DFT results

When CoPdAu2In [P3m1, trigonal] (+1% uniaxial strain along [0001]) is calculated with GGA-PBEsol, the cell volume per atom is 18 Å³ per atom.
We ran MACE-MPA-0 (machine-learned potential) on PuGe [Pnma, orthorhombic] (remark: doubtful: it relaxed to a cell whose proportions differ from the given one's by over 8%) and found that its polycrystalline shear modulus in the Voigt-Reuss-Hill approximation is 23.49 GPa, its E_VRH is 63.63 GPa, its highest zone-center phonon frequency of the computed cell is 165.8 cm-1, its Poisson's ratio from the Hill-averaged bulk and shear moduli is 0.354, its polycrystalline longitudinal elastic wave velocity v_l is 3.060 km s⁻¹ and its transverse wave speed c_T in a polycrystalline solid is 1.454 km s⁻¹.
When Mn2Au3 [I4/mmm, tetragonal] is calculated with revTPSS, the magnetic moment per atom is 1.7 μ_B/atom.
We ran r²SCAN on 4H-Ge (+3% shear strain between [0001] and [11-20]) and found that its minimum optical phonon frequency ω_min at the Γ point (imaginary modes negative) is 50.70 cm-1.
When Cd6S2SeTe3 [Cm, monoclinic] (-1% biaxial strain in the (001) plane) is calculated with WC, the calculated VBM–CBM gap is 0.2 eV.
We ran HSE on MnB4 [Immm, orthorhombic] (spins parallel) and found that its calculated VBM–CBM gap is 0.0 eV.
When CrGeO4 [P-421m, tetragonal] is calculated with vdW-DF-cx, the mean density of states in a window of roughly ±0.4 eV centred on E_F is 0.201 states/eV per atom, the spin polarisation near the Fermi level is 99.60 % and the largest on-site spin moment is 1.984 μ_B.
When Sc4AsTeSeS [Imma, orthorhombic] (Imma order with 100% unlike pairs) is calculated with BEEF-vdW, the mean density of states in a window of roughly ±0.4 eV centred on E_F is 0.498 states/eV per atom and the energy per atom referenced to the P2/m atomic arrangement is 7.520 meV/atom.